cubic GaSb (F-43m, no. 216), Mg_Ga at the Sb core of the 30° Shockley partial dislocation, Burgers vector 1/6⟨112⟩, line along ⟨110⟩, glide plane (111), core structure: glide set, with its core atoms paired along the line, one defect per 17.3 Å of line by r2SCAN -> distance between magnesium and its closest atom in the bulk, charge -1 2.74 angstrom, Löwdin partial charge of Mg in the bulk for the -1 charge state 1.35 e